[ωB97M-V//ωB97X-D3(BJ)] gas-phase dissociation Co(C2Me2)(CO)2(NO)⁺ → Co(CO)2(NO)⁺ + MeC≡CMe, C2Me2: 2-butyne (remark: not checked against measurements; far from the other functionals; spin-contaminated): D(0 K) = 1.52 eV
[HSE] anatase (titania), Co_{Ti} defect, charge -2, spin 3/2, about C2 symmetry, nucleus: O with 2 Ti at 1.86 to 1.87 Å and 1 Co at 2.13 Å, 2.13 Å from the atom with the most spin, mean of 2 alike: ¹⁷O A-tensor eigenvalue of smallest magnitude = -8.02 MHz, ¹⁷O A-tensor eigenvalue of intermediate magnitude = -9.39 MHz, largest-magnitude principal value of the ¹⁷O hyperfine tensor = -16.3 MHz, A_iso^core(¹⁷O) = 1.79 MHz
[r²SCAN] ZnTe [F-43m], vacancy of Zn next to interstitial H, in its lowest form at each charge (remark: not checked against measurements): acceptor ionization energy (0/1-) = 0.06 eV, pressure derivative of the (0/-1) level position above the valence-band maximum = -7 meV/GPa, ∂(E_CBM − ε(0/-1))/∂P = 108 meV/GPa
[HSE06-D3(BJ)//r2SCAN+rVV10] alpha-AlF3 (01-12), 6-fold coordinated site, ligand transfer F* + SiCl(CH3)3 → Cl* + SiF(CH3)3, which hands Cl to a top Al atom (originally bonded to 6 F), in-plane supercell area: 1.92 nm2 (remark: not checked against measurements; the product has a lower form): net reaction energy including product desorption, relative to the separated reactants = 0.77 eV, E_des(product) = 1.39 eV
[r2SCAN+rVV10] a regular Si-N bond near the interface of Si3N4 on Si(001), 1.8 Å into the amorphous Si3N4 from interface 1, total charge 0, reaction: among the atoms of Si-N + H2O, a step that breaks Si-N and O-H and forms Si-O and N-H (remark: one path at one site in one model; a more direct path may be much lower; not checked against measurements): transition-state energy relative to the isolated neutral site and gas-phase H2O = 1.26 eV
[r2SCAN-D4/SMD//B3LYP-D4] aqueous Si–N bond cleavage in Si(NH2)F2-NHSiH3 (Si3N4 cluster model) by H2O with the assistance of NH3, 1 M etchant, 3 more waters treated explicitly, associative channel (remark: this method missed its lab check; ωB97M-V's Si-N barriers are far below those from measured etch rates): free energy of activation ΔG_act (25 °C, max. rise from reactants or any prior minimum) = 42.1 kJ mol⁻¹, log10 of the per-bond transition state theory rate in s⁻¹ at 25 °C in 1 M etchant = 5.4
[harmonic transition-state theory on rev-vdW-DF2] reaction Ru(C6H6)(chd)* → Ru(C6H6)* + chd* on Ru(10-15) precovered with 5.9 CO per nm², 1.69 nm² cell, chd: 1,3-cyclohexadiene (remark: this method missed its lab check on clean surfaces' barriers; an adsorbate's ring lies on the surface, and has nearly left its metal; the barrier may be too high, as the path starts above the reactants' lowest state; DFT didn't follow the whole path; may be too fast, as any rise to the separated fragments isn't counted): log10 kf(200 °C) in s⁻¹ = -3.6, log10 kf(300 °C) in s⁻¹ = -0.7, log10 kf(400 °C) in s⁻¹ = 1.4
[PBEsol at r2SCAN's lattice] cubic yttrium(III) oxide, Al_{Y}–v_{O} complex, charge -2, C1 symmetry, local vibrational mode: the highest of 2, mainly a stretch of O-Al (remark: its lab check passed, but had no case like this; may lie within the host's longitudinal optical band): harmonic vibrational wavenumber = 618 1/cm
[PBEsol (partly with r2SCAN force constants) + T-matrix and Boltzmann transport] gallium antimonide-I, O_{Sb} defect, defect charge -1, O in a relaxed off-site position, scattering by free carriers excluded, 1e20 defects per cm³ (remark: the same calculation in r2SCAN missed its lab check on dopants that give free carriers; the defect's scattering is probably a little low; from a small supercell, whose images affect the defect strongly; the host's gap nearly or wholly closes in this functional; sensitive to a small gap between the defect's levels): lattice thermal conductivity (LTC) at T = 200 K = 12.5 W/m·K, lattice thermal conductivity (LTC) at T = 400 K = 7.93 W/m·K, lattice thermal conductivity (LTC) at T = 600 K = 5.85 W/m·K
[r2SCAN+rVV10] pristine Mo(110), loss peak (mostly the antisymmetric stretch of H bonded to Mo and Si) in the infrared difference spectrum (after less before, reacting groups only, field normal to the surface, 20 cm-1 line width) of the step SiH3* → SiH2* + H* (earlier: SiH4 dissociates at its bond to H), slab model with a cell area of 1.1 nm² (remark: such values missed their lab check in r2SCAN+rVV10; the product may have lower forms): ω_harm = 1040 1/cm
[PBEsol ΔSCF on r2SCAN+rVV10 geometries] (0001) surface of α-quartz (SiO2) with 9.7 geminal silanol groups per nm², Si atom (bonded to 2 F, and to O of the surface) of intact adsorbed SiF2, surface coverage 0.70 nm⁻² (remark: its lab check passed, but had no case like this): Si 2p3/2 core ionization energy (relative to the vacuum level of the surface with no adsorbate, calibrated using one experimental peak) = 107.96 eV, ΔBE(Si 2p3/2) vs. the substrate peak = -0.48 eV
[r²SCAN] amorphous In-Zn oxide (In:Zn = 1:3), O atom (bonded to 4 Zn; 2.54 Å from the defect) at an O vacancy with one H 3.7 Å away (charge -1; as H on metal; the missing O was bonded to 4 Zn; the metals nearest to the vacant site are Zn at 1.3 Å, Zn at 1.7 Å, Zn at 1.7 Å, Zn at 2.8 Å and In at 3.3 Å) (remark: not checked against measurements; a learned potential made the glass; it may ionize in a larger cell; metals trap two of the electrons, and in HSE06 such forms are almost never as stable as charge +1; includes a lasting rearrangement of the glass; without the cell's charged background, about 0.2 eV higher per unit of positive charge; with the core hole its sign may differ): O 1s binding energy shift in the initial-state approximation, relative to the O mean in the pristine film = 0.07 eV, initial-state contribution to the O 1s binding energy shift, referenced to the same atom with no defect present = 0.28 eV
[GGA-PBEsol] Ruddlesden-Popper Sr5Ti4O13 with 1 La for Sr and 1 Al for Ti in 2 formula units, lowest arrangement found, stress-free, space group P1, the ideal Ruddlesden-Popper cell's axes a ≤ b (remark: not checked against measurements): lattice parameter a = 3.869 Å, b-axis length = 3.869 Å, c lattice parameter = 35.775 Å, V/Z = 267.73 Å³, mean interoctahedral B–X–B bond angle = 174.0 °
[r²SCAN] c-boron nitride, Co_{B} defect, μ_tot(q = +1) = 1 μB, μ_tot(q = 0) = 2 μB: mass-weighted displacement ΔQ between charge states +1 and 0 = 0.89 amu^½ Å, maximum displacement of any atom between the q = +1 and q = 0 geometries = 0.07 Å
[harmonic transition-state theory on optB88-vdW//rev-vdW-DF2] reaction AlCpI2* → AlI2* + (Cp)* on Al-terminated NiAl(100) (remark: the same calculation in rev-vdW-DF2 missed its lab check on barriers; an adsorbate has partly split): log10 of the backward rate constant in site⁻¹ s⁻¹ at 300 °C and unit coverages = 6.1
[HSE] C_i near the SiO2/4H-SiC(0001) and (000-1) interfaces (structure model 3), d = 4.9 Å into a-SiO2, interface 1 (4H-SiC Si face, (0001)), 1O+1Si bonded at charge +2, 1O+2Si bonded at charge -1 (remark: one site in one model; a metastable level; includes a wider rearrangement of the stack; this method missed its lab check): Fermi level above the 4H-SiC VBM at which charge states +1 and 0 have equal formation energy = 0.09 eV, +1/0 transition level below the CBM of 4H-SiC = 3.04 eV, +1/0 CTL referenced to the VBM of amorphous SiO2 = 2.75 eV, trap depth below the conduction band of amorphous SiO2, +1/0 transition = 4.72 eV
[GGA-PBEsol] Rh (metallic rhodium) [Fm-3m, No. 225], randomly placed Ta atoms on Rh sites, 2.9 defects per 100 lattice sites: typical Ta–Ta nearest-neighbor distance = 4.18 Å, typical dNN(Ta→Rh) = 2.64 Å, typical Rh–Rh nearest-neighbor distance = 2.66 Å
[harmonic transition-state theory on optB88-vdW//rev-vdW-DF2] the reaction N2* → 2 N* on Si-terminated Mo5Si3(110) (remark: the same calculation in rev-vdW-DF2 missed its lab check on barriers): log10 kf(200 °C) in s⁻¹ = -1.6, log10 kf(300 °C) in s⁻¹ = 0.8, log10 kf(400 °C) in s⁻¹ = 2.5, log10 of the backward rate constant in site⁻¹ s⁻¹ at 300 °C and unit coverages = -10.9, log10 of the fraction of gas-phase collisions with the surface that lead to reaction at 300 °C = -10.8
[r2SCAN+rVV10] free-standing wz-AlN(0001) (bulk space group P6_3mc, thickness of 6 cation layers), 2×2 periodicity, ion pairs adsorbed at 3 per 33 Å², NH2⁻ on the positive side and H⁺ on the negative side (remark: not checked against measurements; the bare film is only metastable): reaction energy ΔE per +/− charge pair deposited on the surfaces of the adsorbate-free slab, with NH3 as reactant (negative if downhill) = -4.630 eV
[CCSD(T)//ωB97X-D3(BJ)] the gas-phase dissociation GeMe3Et → GeMe3 + C2H5 (remark: not checked against measurements): dissociation energy at 0 K = 3.35 eV
[HSE06 on r2SCAN geometries] In-Ga-Zn oxide (amorphous, 2:3:1 metal atomic ratio), O atom (neighbours Ga at 1.92 Å (which has 4 O), Zn at 1.98 Å (4 O), In at 2.13 Å (5 O), Ga at 2.17 Å (5 O); 2.05 Å from the defect) at an O vacancy with one H 3.4 Å away (charge 0; as H on metal; the missing O was bonded to 2 In and 2 Ga; the metals nearest to the vacant site are In at 2.2 Å, In at 2.3 Å, Zn at 2.4 Å, In at 2.7 Å and Ga at 3.2 Å) (remark: not checked against measurements; a learned potential made the glass; this form is never the stable one in HSE06): contact hyperfine parameter for O-17 = -49.9 MHz, principal ¹⁷O HFCC (smallest in magnitude) = -43.7 MHz, principal ¹⁷O HFCC (middle in magnitude) = -44.3 MHz, ¹⁷O hyperfine principal value (largest in magnitude) = -61.7 MHz
[rev-vdW-DF2//r2SCAN+rVV10] clean (10-10) facet of wurtzite-phase ZnO, reaction Si2Cl6 → SiCl3* + SiCl3* (dissociative adsorption; SiCl3 = trichlorosilyl), 1.34 nm² simulation cell (remark: not checked against measurements): adsorption energy of the reactant before it reacts (negative values mean binding) = -1.89 eV, E_rxn (product vs. separated reactants) = -2.56 eV
[RPBE ΔSCF on r2SCAN+rVV10 geometries] bare Pt(111) surface, N atom (in N2; bonded to N, and to Pt of the surface) of reacted N2O (split into N2 (on Pt) and O (on Pt)), surface coverage 0.94 nm⁻² (remark: other products may be lower): EB(N 1s) (EF = 0, calibrated to one experimental line) = 400.56 eV
[LAK on r2SCAN geometries] In-Ga-Zn oxide (amorphous, 1:4:1 metal atomic ratio), O atom (bonded to 2 In and 1 Zn; 3.38 Å from the defect) at interstitial H (charge -1; as H on metal; nearest metals Ga at 1.7 Å, Zn at 1.9 Å, Zn at 2.6 Å, Ga at 3.1 Å and Ga at 3.3 Å) (remark: such values missed their lab check; a learned potential made the glass; usually not the lowest form at this charge): ¹⁷O quadrupole coupling constant (C_Q) = 5.06 MHz
[LAK on r2SCAN geometries] In-Ga-Zn oxide (amorphous, 3:2:1 metal atomic ratio), O atom (bonded to 2 In and 1 Ga; 3.57 Å from the defect) at an O vacancy holding one H (charge -1; as H on metal; the missing O was bonded to 2 In, 1 Ga and 1 Zn; nearest metals Ga at 1.6 Å, In at 2.1 Å, In at 2.2 Å, Zn at 2.9 Å and Zn at 3.0 Å) (remark: such values missed their lab check; a learned potential made the glass; it may ionize in a larger cell; metals trap two of the electrons, and in HSE06 such forms are almost never as stable as charge +1): ¹⁷O quadrupole coupling constant (C_Q) = 5.21 MHz
[r²SCAN] N at the Σ17 (410)[001] symmetric tilt grain boundary in fcc Cu, interstitial solute, areal density 3.79 nm⁻²: minimum N-Cu distance = 1.87 Å, Bader charge of the N solute = -1.26 e, segregation-induced normal expansion of the grain boundary, relative to the undecorated boundary = 0.20 Å
[RPBE on rescaled r2SCAN geometries] Ta2Si (ditantalum silicide) [I4/mcm, No. 140], free-standing 1.03 nm thick (100) film, 10 atomic layers thick, Si-terminated top and bottom, current in the [010] direction at 300 K (remark: not checked against measurements): ballistic Landauer conductance per width = 3.71 G₀/nm, ballistic conductance per unit cross-sectional area = 0.277 ×10¹⁵ S/m², per-area ballistic conductance ratio (G/A)/(G/A)_bulk = 0.692, conductivity normalised by its bulk value at the same constant τ = 0.572
[DD-PBE0 + transition-state theory with r2SCAN prefactors] hydrogen interstitial (H_i) in amorphous Sn-Zn oxide with Sn:Zn = 1:2, averaged across samples (remark: a learned potential made the glass; the activation energy is too high, to judge by measurements on In-Ga-Zn oxides): log10 of the defect diffusion coefficient in cm²/s at 100 °C, with the Fermi level at the CBM and trapping at charge -1 = -18.8, log10 of the defect diffusion coefficient in cm²/s at 200 °C, with the Fermi level at the CBM and trapping at charge -1 = -15.1, log10 of the defect diffusion coefficient in cm²/s at 300 °C, with the Fermi level at the CBM and trapping at charge -1 = -12.7, log10 of the defect diffusion coefficient in cm²/s at 400 °C, with the Fermi level at the CBM and trapping at charge -1 = -11.0
[HSE06 on r2SCAN geometries] a-In-Ga-O (cation ratio In:Ga = 2:1), Ga atom (bonded to 5 O at 1.92 to 2.13 Å), quenched structure 7, no defects (remark: such values missed their lab check; a learned potential made the glass): ⁷¹Ga quadrupole coupling C_Q (eQV_zz/h) = 22.4 MHz
[optB88-vdW//rev-vdW-DF2] reaction Hf(NH2)CpCl* → Hf(HCl)Cp(NH)* on Hf/N-terminated HfN(100) (remark: the same calculation in rev-vdW-DF2 missed its lab check; the path's real top is probably higher; probably too high; only an estimate, as no saddle converged; the top lies below the separated reactants or products): activation energy from the adsorbed reactant = 2.89 eV
[DD-r2SCAN + one-dimensional multiphonon theory with HSE06 coupling] monoclinic zirconium oxide, Zr_{i} defect, μ_tot(q = +1) = 1 μB, μ_tot(q = 0) = 0 μB (remark: near or past the s-wave limit, so it only shows fast capture; such values missed their lab check badly, and real capture can be far faster): electron capture cross-section σn at 300 K via direct multiphonon emission, defect charge q = +1 before capture = 1.4e-13 cm²
[ωB97M-V//ωB97X-D3(BJ)] product complex of the gas-phase protolysis MnCp2 + HCOOH → Mn(HCOO)Cp + CpH, sextet (remark: not checked against measurements; a ground state's spin is unsure): relative enthalpy at 298 K (vs. separated reactants) = -75.5 kJ mol⁻¹